With r2SCAN molecular dynamics, we obtain for the recoil ejection of W from the surface of initially clean W(110) surface with O at a coverage of 7.1 × 10¹⁴ cm⁻² (outward normal recoil of W (10 W-W, 2 W-O surface bonds, depth 1.15 Å below the top atom), cell area 0.85 nm², 0 K) (remark: not checked against measurements; the free atom's calculated spin isn't the real one's) an outward kinetic energy of the emitted tungsten atom far from the surface, estimated for a recoil of 14.09 eV of 0.50 eV, an outward kinetic energy of the emitted tungsten atom far from the surface, estimated for a recoil of 14.96 eV of 1.30 eV and an outward kinetic energy of the emitted tungsten atom far from the surface, estimated for a recoil of 16.22 eV of 2.15 eV.